First-principles data

Calculations on MgSiO3 post-perovskite (Cmcm) with PBEsol yield a mean electron mass of 0.38 m_e.
With MS-B86bl, we obtain for AuNi (R-3m) (lattice fixed to that of PtAu) a density of states within about 0.2 eV of the Fermi level of 1.263 states/eV per atom, a mean Fermi velocity of 3.072 10⁵ m/s, a spin polarisation near the Fermi level of -74.35 % and a largest spin moment on one atom of 0.796 μB.
With PBEsol, we obtain for CoFe2MnNi (P4mm) (remark: doubtful) a net moment of 1.3 μB/atom.
With PBEsol, we obtain for K2CdGeO4 (I-4) a bulk modulus of 50 GPa.
With rVV10, we obtain for HI2La (R3m) (remark: doubtful) a mean electron mass of 1.61 m_e.
With HSE06, we obtain for BaNbO6ScSn (R3m) a calculated band gap of 3.1 eV.
Calculations on Cd2Hg2S3Se (Pmm2) with PBEsol yield a volume of 26 Å³/atom.
Calculations on C24H15BiF6O8S8 (P-1) with rVV10 (remark: doubtful) yield a mean electron mass of 2.52 m_e.